Computed values

bare Cu2O(111), surface Cu atom (bonded to O; 1.1 Å below the adsorbate-free surface's top heavy atom; one of 4 alike) beside reacted SiHMe3 (split into C3H9Si (on O) and OH (with O from the slab, with no bond to the surface)), coverage 0.81 per nm² by r2SCAN ΔSCF on r2SCAN+rVV10 geometries (remark: its lab check passed, but had no case like this; another termination may be more stable; the surface is metastable, as it has a lower form; includes a rearrangement of the slab; its calibration, in a metal, may not carry over; other products may be lower; less sure for a transition metal in a compound) => EB(Cu 2p3/2) (adsorbate-free surface E_vac = 0, calibrated to one experimental line) 937.59 eV
a-InGaZnO (In:Ga:Zn = 10:1:1), Zn atom (bonded to 4 O; 3.95 Å from the defect) at interstitial H (charge -1; as H on metal; nearest metals In at 1.8 Å, In at 2.8 Å, Zn at 2.9 Å, Ga at 3.2 Å and In at 3.2 Å) by r2SCAN (remark: not checked against measurements; a learned potential made the glass; usually not the lowest form at this charge; includes a lasting rearrangement of the glass; without the cell's charged background, about 0.2 eV higher per unit of positive charge; with the core hole its sign may differ) => initial-state chemical shift of the Zn 1s binding energy from its mean in the defect-free film -0.09 eV, Zn 1s binding energy shift in the initial-state approximation, relative to the same atom without the defect -0.02 eV
Ru(0001) with one hcp-bound O atom per four top-layer Ru atoms (2×2 periodicity), C atom (bonded to 3 C and Ru; one of 3 alike) of intact adsorbed (2,4-dimethylpentadienyl)(ethylcyclopentadienyl)ruthenium, coverage 0.99 per nm² by RPBE ΔSCF on r2SCAN+rVV10 geometries (remark: not checked against measurements) => core-level C 1s binding-energy shift (relative to C bonded to 3 C and Ru in gaseous Ru(EtCp)(dmpd), a mean over 3 such atoms, after adding the adsorbate-free surface's work function) 0.21 eV
Mg-W co-doped h-BN-like GaN (12.5% Mg, 4.17% W of cation sites), constrained to be planar, stress-free, one quasi-random Ga40Mg6W2N48 cell by LDA (remark: not checked against measurements) => energy above the wurtzite phase 324.2 meV per formula unit
zincite (zinc(II) oxide), tellurium substituting for oxygen (TeO), charge +1, spin 1/2, about C1 symmetry, nucleus: O with 4 Zn at 1.94 to 2.00 Å, 3.37 Å from the atom with the most spin by HSE06 => Fermi contact hyperfine coupling a_iso of ¹⁷O -18.6 MHz, axial component of the ¹⁷O hyperfine tensor, (A∥ − A_iso)/2 -9.49 MHz, oxygen-17 quadrupole coupling constant (QCC) -0.94 MHz, η_EFG 0.27, N↑ − N↓ in the atom's Voronoi cell 0.059 electrons, s-orbital spin population in the atom's PAW sphere 0.003 electrons
the reaction Ru(CH3C(CH2)CH3)Cl3* → RuCl3* + CH3C(CH2)CH3* on Al/Ru-terminated RuAl(110) by harmonic transition-state theory on optB88-vdW//rev-vdW-DF2 (remark: the same calculation in rev-vdW-DF2 missed its lab check on barriers; the barrier may be far too high, as the path may not begin at the reactant's lowest pose) => log10 k_fwd (s⁻¹) at 200 °C 9.7, log10 k_fwd (s⁻¹) at 300 °C 10.4, log10 k_fwd (s⁻¹) at 400 °C 10.9, log10 of the backward rate constant in site⁻¹ s⁻¹ at 300 °C and unit coverages 10.9
diamond cubic elemental silicon, nickel-arsenic pair (Niᵢ–As_Si), net spin 0 μB at charge +1 and 1 μB at charge 0 by HSE06 (remark: the pair isn't bound at some charges; depends on the cell's size; from an extrapolated curve; such barriers missed their lab check, and real ones can be far lower) => ΔEb for electron capture, q = +1 (classical, from potential energy curves along the configuration coordinate) 0.01 eV
sapphire (aluminium oxide), silicon-magnesium pair (SiAl–MgAl), charge 0, atom: Si with 6 O at 1.80 to 1.84 Å, part of the defect by r2SCAN => ground-state Bader charge of Si 3.21 e
bare monoclinic-phase HfO₂ (001) substrate, surface Hf atom (bonded to 4 O, and to 2 O of the adsorbate; 0.8 Å below the adsorbate-free surface's top heavy atom) beside reacted H2O2 (split into HO2 (on Hf) and H (on O)), coverage 0.95 per nm² by PBEsol ΔSCF on r2SCAN+rVV10 geometries (remark: its lab check passed, but had no case like this; the surface is metastable, as it has a lower form; its calibration, in a metal, may not carry over; other products may be lower; less sure for a transition metal in a compound) => EB(Hf 4f7/2) (adsorbate-free surface E_vac = 0, calibrated to one experimental line) 21.64 eV
hydroxylated rutile SnO2(110), with 4.7 terminal OH and 4.7 bridging OH per nm², etch step *Sn + *OH + HBr(g) → *Sn-Br + H2O(g) (HBr turning OH into H2O), 1.29 nm² cell by rev-vdW-DF2//r2SCAN+rVV10 (remark: not checked against measurements; sensitive to the slab's thickness) => energy change on adsorption of the intact reactant (negative if bound) -0.32 eV, ΔE (separated reactants → separated products) -0.48 eV, energy change on forming the adsorbed products from the separated reactants -0.81 eV, desorption energy of the gas-phase product 0.33 eV
cubic rocksalt (B1) AlN with beryllium and silicon substituting 25% and 25% of the cations, respectively, stress-free, one quasi-random Al24Be12Si12N48 cell by r2SCAN (remark: the same calculation in r2SCAN+rVV10 missed its lab check) => energy above the wurtzite phase 585.6 meV per formula unit
gaseous FeOF, name: fluorooxoiron by binary-encounter-Bethe (BEB) theory on G0W0 levels//ωB97X-D3(BJ) (remark: not checked against measurements; a ground state's spin is unsure) => peak electron-impact TICS 6.35 Å², electron kinetic energy at the ionisation cross-section peak (E_peak) 110 eV
amorphous In-Zn oxide (In:Zn = 1:3), In atom (bonded to 5 O at 2.06 to 2.19 Å), defect-free, quenched sample 7 by HSE06 on r2SCAN geometries (remark: such values missed their lab check, which had only other elements; a learned potential made the glass) => ¹¹⁵In quadrupolar coupling constant C_Q 185 MHz
HfO₂ in the tetragonal P42/nmc structure with Pr replacing 18.8% of the cations, charge-balanced by vacancies on 4.69% of the O sites, stress-free, one quasi-random Hf26Pr6O61 cell by r2SCAN+rVV10 (remark: not checked against measurements; the tetragonal cell is distorted, and is tetragonal only on average; nearer to cubic than to tetragonal) => shortest cell edge in the pseudocubic setting 5.153 angstrom, middle pseudocubic lattice parameter 5.164 angstrom, length of the longest pseudocubic cell edge 5.188 angstrom
Si₂CN₄ (silicon carbodiimide nitride) (No. 41), nickel interstitial (Niᵢ) by G₀W₀@r2SCAN + r2SCAN relaxation energies (remark: a lower state may be missing; less sure for a partly filled d or f shell; a charge may not be stable; the host's gap may be too narrow; not converged with the cell's size; not checked against measurements) => trap level Et − Ev (0/-) 4.60 eV, trap level Et − Ev (-/2-) 4.75 eV
NiCl2(10-14), reaction Ni(acnac)* + Cl* → Ni vacancy + NiCl(acnac)(g) (acnac = 4-iminopent-2-en-2-olate) at a top Ni atom (originally bonded to 5 Cl), 1.44 nm² cell by RPBE//r2SCAN+rVV10 (remark: not checked against measurements; another spin state is close in energy) => etch product desorption energy 0.43 eV
bilayer of H-WSeTe (Se-W-Te from the bottom) on H-WSeTe (Te-W-Se from the bottom) in AbA BaB stacking, sites lettered from the bottom, anions in capitals by r2SCAN+rVV10 (remark: not checked against measurements) => vertical distance between the nearest atomic planes of adjacent layers 3.227 angstrom, interlayer shear phonon frequency with the layers treated as rigid 13.4 cm⁻¹, layer-breathing mode (LBM) frequency for rigid layers 24.9 cm⁻¹
non-crystalline In-Ga oxide of metal composition In:Ga = 1:2, O atom (bonded to 1 In and 3 Ga at 1.84 to 2.38 Å), defect-free, quenched sample 8 by r2SCAN (remark: such values missed their lab check; a learned potential made the glass) => C_Q(¹⁷O) 3.13 MHz, quadrupolar asymmetry 0.56
gas-phase abstraction Rh(EtCp)(chd) + CH3 → Rh(cyclo[C(CH2CH2)CHCHCHCH])(chd) + CH4, chd: 1,3-cyclohexadiene by ωB97M-V//ωB97X-D3(BJ) => Eckart tunnelling factor κ at 100 °C for the highest TS 15, Eckart tunnelling factor κ at 200 °C for the highest TS 4.7, Eckart tunnelling factor κ at 300 °C for the highest TS 2.8, Eckart tunnelling factor κ at 400 °C for the highest TS 2.1
an O vacancy near the interface of amorphous La2O3 on amorphous SiO2, 6.0 Å into the amorphous SiO2 from interface 1, at a site bonded to 2 Si by HISS (remark: one site in one model; the same calculation in HSE06 missed its lab check) => trap energy ET − EV for the +2/0 transition, with respect to the a-La₂O₃ valence band 0.72 eV
clean Ta(110), ordered monolayer of the alkyne C20H38 (R-C≡CH → RCC* + ½ H2, R = octadecyl), 5.21 molecules per nm², 2 per cell by rev-vdW-DF2 (remark: this kind of calculation missed its lab check; such tilts were far too large) => mean chain tilt from the substrate normal 23.5 °
the first intermediate in the aqueous cleavage of the Ti-O bond of Ti(OH)3-OTi(OH)3 (a cluster model of TiO2) by HF2⁻, 1 further explicit water, etchant at 1 mol/L, a path on which the metal first binds the new group; at this point: with the bond whole and a new group other than water on the metal by B3LYP-D4/C-PCM => d(Ti–O) for the bond to the leaving group 1.807 angstrom, Ti-F bond length (entering group) 1.818 angstrom, ∠(new ligand–central atom–leaving group) 112 °
Hf₀.₅Zr₀.₅O₂, tetragonal, S.G. P42/nmc, cation sites 6.25% Ba and 12.5% Nb, stress-free, one quasi-random Hf13Zr13Nb4Ba2O64 cell by PBEsol (remark: the same calculation in r2SCAN+rVV10 missed its lab check; the tetragonal cell is distorted, and is tetragonal only on average; the cell is held, and may deform if free) => average low-frequency dielectric constant at constant strain 36.6, minimum principal static dielectric constant (clamped, constant strain) 20.9, intermediate principal static κ at fixed strain 37.9, largest principal static εr at constant strain 51.0
amorphous SiO2 with 4.1 Si-CH3 per nm², Cl atom (bonded to Ta; Cl-Ta 2.31 Å; one of 4 alike) of intact adsorbed TaCl5, coverage 0.69 per nm² by r2SCAN ΔSCF on r2SCAN+rVV10 geometries (remark: not checked against measurements; one small patch, and a learned potential made the glass) => core-level Cl 2p3/2 binding-energy shift relative to Cl bonded to Ta in gaseous TaCl₅, a mean over 5 such atoms -1.83 eV, initial-state term of the Cl 2p3/2 core-level binding-energy shift relative to Cl with an Ta neighbour in gaseous TaCl₅, averaged over 5 such atoms -1.05 eV, ΔBE_final(Cl 2p3/2) vs. Cl bonded to Ta in gas-phase TaCl₅, averaged over 5 atoms of this kind -0.78 eV